Computed values

| Formula | Theory | Remark | out-of-plane migration barrier through the layer from the landing site [eV] |
|---|---|---|---|
| one Fe atom on free-standing monolayer h-BN with a six-atom hole (one ring) whose 6 rim atoms each carry one H | r2SCAN+rVV10 | not checked against measurements; assumes that the spin changes freely | 0.71 |